{"formula": "Ti2Te3S", "sg": "C2/m, no. 12", "xc": "r2SCAN+rVV10", "G-modulus [GPa]": 19, "E-modulus [GPa]": 46}
{"formula": "NaAgSc6I12", "sg": "R-3", "xc": "r2SCAN+rVV10", "G-modulus [GPa]": 17, "E-modulus [GPa]": 40}
{"formula": "Ca2SnGeTe4", "sg": "R-3m, no. 166", "xc": "DFT-r2SCAN", "G-modulus [GPa]": 28, "E-modulus [GPa]": 68}
{"formula": "TaReO6", "sg": "P2_1, no. 4", "xc": "DFT-r2SCAN", "G-modulus [GPa]": 52, "E-modulus [GPa]": 111}
{"formula": "YRu3O9", "sg": "Cmc21", "xc": "r2SCAN+rVV10", "G-modulus [GPa]": 36, "E-modulus [GPa]": 96}
{"formula": "GdAl23GeSi5O48", "sg": "P1, no. 1", "xc": "DFT-r2SCAN", "G-modulus [GPa]": 110, "E-modulus [GPa]": 278}
{"formula": "Cd4ZnBe3S8", "sg": "P1, no. 1", "xc": "r2SCAN+rVV10", "G-modulus [GPa]": 31, "E-modulus [GPa]": 82}
{"formula": "Bi4Se3S3", "sg": "Pmc2_1, no. 26", "xc": "r2SCAN+rVV10", "G-modulus [GPa]": 17, "E-modulus [GPa]": 44}
{"formula": "CsAgTeS3", "sg": "P21/c", "xc": "r2SCAN+rVV10", "G-modulus [GPa]": 11, "E-modulus [GPa]": 29}
{"formula": "Ag3NbS4", "sg": "Pmn21", "xc": "DFT-r2SCAN", "G-modulus [GPa]": 9, "E-modulus [GPa]": 27}
{"formula": "ZrTaS", "sg": "P4/nmm, no. 129", "xc": "DFT-r2SCAN", "G-modulus [GPa]": 64, "E-modulus [GPa]": 163}
{"formula": "LaRuIrSi2", "sg": "I-4m2, no. 119", "xc": "DFT-r2SCAN", "G-modulus [GPa]": 96, "E-modulus [GPa]": 235}
{"formula": "LiZn5BeAl3As2S8", "sg": "P1, no. 1", "xc": "DFT-r2SCAN", "G-modulus [GPa]": 36, "E-modulus [GPa]": 91}
{"formula": "Rh3Pt8Ge", "sg": "P-3m1, no. 164", "xc": "DFT-r2SCAN", "G-modulus [GPa]": 72, "E-modulus [GPa]": 199}
{"formula": "Lu5Ge3", "sg": "Pnma, no. 62", "xc": "DFT-r2SCAN", "G-modulus [GPa]": 50, "E-modulus [GPa]": 125}
{"formula": "NaZr4C2O4", "sg": "P2/m", "xc": "DFT-r2SCAN", "G-modulus [GPa]": 63, "E-modulus [GPa]": 155}
{"formula": "SrLa3Al4O12", "sg": "P4/mmm, no. 123", "xc": "DFT-r2SCAN", "G-modulus [GPa]": 114, "E-modulus [GPa]": 287}
{"formula": "SnHPO3", "sg": "Cmce", "xc": "DFT-r2SCAN", "G-modulus [GPa]": 6, "E-modulus [GPa]": 17}
{"formula": "Sc4AsTe3", "sg": "Cmmm", "xc": "r2SCAN+rVV10", "G-modulus [GPa]": 43, "E-modulus [GPa]": 107}
{"formula": "CeZr2CN2", "sg": "C2/m, no. 12", "xc": "DFT-PBEsol", "G-modulus [GPa]": 139, "E-modulus [GPa]": 343}
{"formula": "ThFeGe2", "sg": "P21/m", "xc": "DFT-r2SCAN", "G-modulus [GPa]": 55, "E-modulus [GPa]": 141}
{"formula": "Ca3SiO5", "sg": "P4/nmm, no. 129", "xc": "DFT-r2SCAN", "G-modulus [GPa]": 58, "E-modulus [GPa]": 149, "expt.": "Ca3SiO5 (phase not stated): Young's modulus 135 GPa"}
{"formula": "AgInGeS4", "sg": "Pna21", "xc": "DFT-r2SCAN", "G-modulus [GPa]": 15, "E-modulus [GPa]": 39}
{"formula": "Ti8IrPt7Ge8", "sg": "Imm2, no. 44", "xc": "DFT-r2SCAN", "G-modulus [GPa]": 65, "E-modulus [GPa]": 173}
{"formula": "LiNiSi", "sg": "P4/nmm, no. 129", "xc": "DFT-r2SCAN", "G-modulus [GPa]": 27, "E-modulus [GPa]": 69}
{"formula": "LaYAl2O6", "sg": "Pbcm, no. 57", "xc": "DFT-r2SCAN", "G-modulus [GPa]": 125, "E-modulus [GPa]": 311}
{"formula": "Lu2Pd2Pb", "sg": "P4/mbm, no. 127", "xc": "DFT-r2SCAN", "G-modulus [GPa]": 31, "E-modulus [GPa]": 84}
{"formula": "PdSO4", "sg": "C2/c", "xc": "DFT-r2SCAN", "G-modulus [GPa]": 12, "E-modulus [GPa]": 32}
{"formula": "B1 ZnO", "xc": "DFT-r2SCAN", "G-modulus [GPa]": 75, "E-modulus [GPa]": 198, "expt.": "ZnO (P63mc): Young's modulus 123 GPa (298 K, isotropic average from single-crystal elastic constants); ZnO (hexagonal, P63mc): shear modulus 45 GPa (polycrystal, 293 K)"}
{"formula": "K3Y15Sn4Se14", "sg": "P-1, no. 2", "xc": "DFT-r2SCAN", "G-modulus [GPa]": 35, "E-modulus [GPa]": 87}
{"formula": "SrSn3Nb8O24", "sg": "C2, no. 5", "xc": "DFT-r2SCAN", "G-modulus [GPa]": 56, "E-modulus [GPa]": 144}
{"formula": "HfGeSi", "sg": "Cmcm, no. 63", "xc": "DFT-r2SCAN", "G-modulus [GPa]": 88, "E-modulus [GPa]": 216}